First-principles data

PBE run on Y4Ni16B3C in P-6m2, No. 187 finished: total magnetic moment per atom = 0.0 μB/atom
PBEsol run on Ga2NP in P3m1, +1.2% uniaxial strain along [0001] (remark: without LO-TO splitting) finished: top zone-centre optical mode = 553 1/cm
PET-OMat-S (machine-learned potential) run on orthorhombic CrB, -1% uniaxial deformation along [010] (remark: without LO-TO splitting) finished: top zone-centre optical mode = 821 1/cm
PBEsol run on Y2Sc2GaN5 in Cm, No. 8 finished: effective mass of electrons = 0.31 m_e
PBE run on Al3Sb2As in I-4m2, No. 119 (remark: without LO-TO splitting) finished: top zone-centre optical mode = 341 1/cm
r2SCAN run on La2TaNbO8 in C2, No. 5, under biaxial strain of -0.75% in the (100) plane finished: elastic strain energy = 1.067 meV per atom, average in-plane stress (tensile positive) = -1.419 GPa
LAK run on MgY2NiCd in Cmmm, No. 65 (remark: doubtful: it includes the strain energy of another functional's geometry) finished: E_form = -0.2 eV/atom
PBE+D3(BJ) run on MoVS2Se2 in P3m1, No. 156, under biaxial strain of -1.2% in the (0001) plane finished: total magnetic moment per atom = 0.1 μB/atom
optB88-vdW run on AgInBr2 in P-3m1, No. 164, +4.5% (0001) biaxial strain, out-of-plane dimension fixed finished: elastic strain energy = 23.96 meV per atom, average in-plane stress (tensile positive) = 2.639 GPa
SevenNet-0 (machine-learned potential) run on SrCaTi2O6 in P4/mmm, No. 123 finished: polycrystalline shear modulus in the Voigt-Reuss-Hill approximation = 96.96 GPa, isotropic Young's modulus in the Voigt–Reuss–Hill (VRH) scheme = 244.8 GPa, C11 = 310.2 GPa, C12 = 104.1 GPa, C13 = 100.7 GPa, C33 = 312.0 GPa
PBEsol run on Ti3NbSi8 in Cm, No. 8 finished: mean bond length between the Nb site and its 10 nearest neighbours = 2.676 Å
PBEsol run on Ca2HfSnO6 in Fm-3m, No. 225, using the Sr2HfSnO6 cell parameters finished: effective mass of electrons = 0.35 m_e
PBE run on PtPdSi in F-43m, No. 216 finished: lowest optical-branch frequency at the BZ center (negative for an imaginary mode) = 170.9 1/cm
PW91 run on Cu2CdSn in P-6m2, No. 187 finished: DOS near EF (about ±0.2 eV) = 0.467 states/eV per atom, average Fermi velocity = 9.526 10⁵ m/s
PBEsol run on GaSc3AlN5 in Cm, No. 8 finished: mh* (harmonic average over directions) = 0.459 m_e
SevenNet-l3i5 (machine-learned potential) run on Ba2ZrSnO6 in P4/mmm finished: polycrystalline shear modulus in the Voigt-Reuss-Hill approximation = 89.26 GPa, isotropic Young's modulus in the Voigt–Reuss–Hill (VRH) scheme = 222.3 GPa, ν (Hill average) = 0.245, vL (polycrystal) = 6.424 km/s, aggregate shear-wave velocity VS = 3.732 km/s, Debye temperature from elastic wave velocities = 499.4 K